Computed values

When Ar (P63/mmc) (at 8 GPa) is calculated with HSE06+D3, the lattice parameter a is 3.222 Å, the lattice constant c is 5.262 Å, the ρ_calc is 2.804 g/cc, the ⟨dNN⟩ is 3.222 Å and the avg. NN distance at the Ar site (12 neighbors) is 3.222 Å. Measurements on Ar (fcc, Fm-3m) at ambient pressure find a density of 1.65 g/cm³. We ran HSE06 on CuAg5As2S8 (C2) and found that its lattice parameter a is 8.103 Å, its length of lattice vector b is 10.77 Å, its lattice constant c is 8.117 Å, its ρ_calc is 4.734 g/cc, its ⟨dNN⟩ is 2.311 Å and its angle between the a and c axes of the conventional cell is 90.06 deg. We ran r2SCAN+rVV10 on W2TiMoTe8 (P3m1) (-0.8% uniaxial strain along [1-100]) and found that its lattice parameter a is 3.572 Å, its lattice constant c is 28.33 Å, its ρ_calc is 8.088 g/cc, its ⟨dNN⟩ is 2.733 Å, its shortest Mo–neighbor distance in the first coordination shell is 2.725 Å and its longest Mo–X distance (X = first-shell neighbor) is 2.734 Å. When Sr4In3AuN4 (I4mm) (+1.5% biaxial strain in the (001) plane) is calculated with r2SCAN, the lattice parameter a is 5.454 Å, the lattice constant c is 16.61 Å, the ρ_calc is 6.372 g/cc, the ⟨dNN⟩ is 2.236 Å, the shortest Au–neighbor distance in the first coordination shell is 2.091 Å and the longest Au–X distance (X = first-shell neighbor) is 2.091 Å. We ran rev-vdW-DF2 on TlSeS (P21/c) (at 6 GPa) and found that its lattice parameter a is 4.982 Å, its length of lattice vector b is 8.224 Å, its lattice constant c is 7.000 Å, its ρ_calc is 7.522 g/cc, its ⟨dNN⟩ is 2.506 Å and its shortest S–neighbor distance in the first coordination shell is 2.533 Å. We ran r2SCAN+rVV10 on gamma-GeTe (Pnma) (at 4 GPa) and found that its lattice parameter a is 11.63 Å, its length of lattice vector b is 4.112 Å, its lattice constant c is 4.112 Å, its ρ_calc is 6.762 g/cc, its ⟨dNN⟩ is 2.908 Å and its shortest Ge–neighbor distance in the first coordination shell is 2.908 Å. As measured, GeTe (R3m) at ambient pressure has a density of 6.14 g/cm³. We ran r2SCAN on HfNb2P (Cmcm) (at 20 GPa) and found that its lattice parameter a is 3.392 Å, its length of lattice vector b is 9.569 Å, its lattice constant c is 7.805 Å, its ρ_calc is 10.37 g/cc, its ⟨dNN⟩ is 2.519 Å and its shortest Hf–neighbor distance in the first coordination shell is 2.643 Å. When Mo2Ir3Co3 (Pm) (+0.5% uniaxial strain along [100]) is calculated with r2SCAN, the lattice parameter a is 5.366 Å, the length of lattice vector b is 4.266 Å, the lattice constant c is 5.345 Å, the ρ_calc is 14.82 g/cc, the ⟨dNN⟩ is 2.589 Å and the shortest Ir–neighbor distance in the first coordination shell is 2.581 Å. When Mn3Se4 (P63/m) (spins ferromagnetic) is calculated with r2SCAN, the lattice parameter a is 10.04 Å, the lattice constant c is 3.839 Å, the ρ_calc is 4.768 g/cc and the ⟨dNN⟩ is 2.591 Å. We ran r2SCAN on SrPtGa2Ge (I4mm) (at 10 GPa) and found that its lattice parameter a is 4.173 Å, its lattice constant c is 10.64 Å, its ρ_calc is 8.869 g/cc, its ⟨dNN⟩ is 2.585 Å and its avg. NN distance at the Ge site (5 neighbors) is 2.577 Å. We ran PBEsol on ScF3 (Pm-3m) and found that its lattice parameter a is 4.026 Å, its ρ_calc is 2.593 g/cc and its ⟨dNN⟩ is 2.013 Å. When it is measured, a = 4.01 Å (cubic, A-site-vacant perovskite) and the density is 2.5 g/cm³. We ran r2SCAN on InYZn (P-62m) and found that its lattice parameter a is 7.241 Å, its lattice constant c is 4.397 Å, its ρ_calc is 6.715 g/cc and its ⟨dNN⟩ is 2.851 Å.